Simulation summary

PBE+D3(BJ) run on TaSnSe2S2 (P2/m), 2 + 2 superlattice finished: volume per atom = 23.2 A^3/atom